Computed values

formula; system; theory; remark; result
pristine (111) facet of Al; ordered monolayer of the phosphonic acid C2H7O3P (R-PO(OH)2 → RPO3H* + ½ H2, R = ethyl); r²SCAN+rVV10 on rev-vdW-DF2 geometries; this kind of calculation missed its lab check; packing density with the lowest energy per molecule (out of 3.63, 4.15 and 4.84) 3.63 molecules/nm²
bare GaN(10-10) surface; ordered monolayer of the phosphonic acid C7H9O3P (R-PO(OH)2 → RPO3H* + H*, R = benzyl, H* on a surface anion); BEEF-vdW on rev-vdW-DF2 geometries; "this kind of calculation missed its lab check; at one density or more, protons moved, so the layer isn't quite the equation's product"; packing density with the lowest energy per molecule (out of 2.43, 3.04 and 4.06) 2.43 molecules/nm²
bare TiC(100) surface; ordered monolayer of the amine C8H19N (R-NH2 → RNH2*, R = octyl); BEEF-vdW on rev-vdW-DF2 geometries; this kind of calculation missed its lab check; packing density with the lowest energy per molecule (out of 3.57, 4.29 and 5.36) 4.29 molecules/nm²
pristine (0001) facet of Re; ordered monolayer of the amine C10H6F17N (R-NH2 → RNH2*, R = 1H,1H,2H,2H-perfluorodecyl); BEEF-vdW on rev-vdW-DF2 geometries; this kind of calculation missed its lab check; packing density with the lowest energy per molecule (out of 2.54, 3.05 and 3.81) 2.54 molecules/nm²
pristine (111) facet of Ag; ordered monolayer of the phosphonic acid C8H19O3P (R-PO(OH)2 → RPO3* + H2, R = octyl); BEEF-vdW on rev-vdW-DF2 geometries; this kind of calculation missed its lab check; packing density with the lowest energy per molecule (out of 3.47, 3.97 and 4.63) 3.47 molecules/nm²
pristine (110) facet of Ta; ordered monolayer of the thiol C18H38S (R-SH → RS* + ½ H2, R = octadecyl); rev-vdW-DF2; this kind of calculation missed its lab check; packing density with the lowest energy per molecule (out of 3.72, 4.35 and 5.21) 3.72 molecules/nm²
bare AlN(10-10) surface; ordered monolayer of the thiol C11H25NS (R-SH → RS* + H*, R = 11-aminoundecyl, H* on a surface anion); r²SCAN+rVV10 on rev-vdW-DF2 geometries; this kind of calculation missed its lab check; packing density with the lowest energy per molecule (out of 2.59, 3.24 and 4.32) 4.32 molecules/nm²
bare rutile SnO2(110); ordered monolayer of the carboxylic acid C7H5F9O2 (R-COOH → RCOO* + H*, R = 1H,1H,2H,2H-perfluorohexyl, H* on a surface anion); r²SCAN+rVV10 on rev-vdW-DF2 geometries; "this kind of calculation missed its lab check; sensitive to the slab's thickness"; packing density with the lowest energy per molecule (out of 1.86, 2.33 and 3.11) 1.86 molecules/nm²